Formula, Symmetry, Theory, Remark, Result, observed
TlSrPbTaO₆, R3, DFT-HSE06, -, theoretical minimum direct band gap 3.49 eV, -
Bi4Au2O9, P-421c, DFT-HSE06, -, theoretical minimum direct band gap 2.36 eV; theoretical E_gap with SO coupling 2.03 eV, -
La₂HgThO₆, R3̄m, DFT-HSE06, -, theoretical minimum direct band gap 3.87 eV; mass density 7.69 g/cc; energy above the convex hull of competing phases -7 meV atom⁻¹, -
Ba3EuTe4, Pm-3m, DFT-PBE, -, theoretical minimum direct band gap 0.27 eV, -
Li₂Pb₂S₃, C2/c, DFT-HSE06, -, theoretical minimum direct band gap 1.56 eV, -
CsRbTc₂I₆, Fm3̄m, DFT-HSE06, -, theoretical minimum direct band gap 2.31 eV, -
RbErZnTe₃, Cmcm, DFT-r2SCAN, 4f levels left out, theoretical minimum direct band gap 1.76 eV, -
CaBe(CO3)2, C2, DFT-r2SCAN, -, theoretical minimum direct band gap 6.14 eV, -
Sr2C3ON4(CO3), P1, r2SCAN+rVV10, -, theoretical minimum direct band gap 2.48 eV, -
SrGa₂S₄, I4̄, DFT-HSE06, -, theoretical minimum direct band gap 3.85 eV, -
Ca2Ni3O6, C2/m, DFT-r2SCAN, -, theoretical minimum direct band gap 0.88 eV, -
CsAuTeO₅, C2/m, DFT-HSE06, -, theoretical minimum direct band gap 4.17 eV, -
ThSeS, P6̄2m, DFT-HSE06, -, theoretical minimum direct band gap 0.92 eV, -
CsK2Au3Bi2, C2/m, DFT-HSE06, -, theoretical minimum direct band gap 1.32 eV, -
MnOCl₂·2H₂O, C2/m, r2SCAN+rVV10, -, theoretical minimum direct band gap 0.85 eV, -
YRh₂O₆, P3̄1m, DFT-r2SCAN, -, theoretical minimum direct band gap 0.36 eV, -
WF₃, R3̄c, DFT-HSE06, -, theoretical minimum direct band gap 3.79 eV; mass density 6.38 g/cc, -
LiCrPO₄, P2₁/m, r2SCAN+U+rVV10, -, theoretical minimum direct band gap 2.32 eV, -
CaFe₂O₄, Cmc2₁, DFT-HSE06, -, theoretical minimum direct band gap 4.45 eV; mass density 3.81 g/cc, "CaFe2O4 (Pnma): density 4.68 g/cm³; CaFe2O4 (orthorhombic, Pnma): band gap 1.9 eV"
LiBi(CO3)2, C2, DFT-HSE06, -, theoretical minimum direct band gap 5.58 eV; mass density 4.63 g/cc, -
behoite (Be(OH)₂), -, DFT-HSE06, -, theoretical minimum direct band gap 7.54 eV, -
PCl₃, Pnma, DFT-HSE06, -, theoretical minimum direct band gap 5.02 eV, -
CsCuMg₂Se₃, P4₂/mmc, DFT-HSE06, -, theoretical minimum direct band gap 1.80 eV, -
BiAuTe₂, Pnma, DFT-HSE06, -, theoretical minimum direct band gap 1.22 eV, -